Crystal	Space group	System	Theory	Electronic density of states near the Fermi level (within about 0.4 eV) [states/eV per atom]
Au-Cu-Sn compound Au3CuSn4	P-3m1	In(Sn) (site 1 of 4), 1/24 substitution	r2SCAN meta-GGA	0.335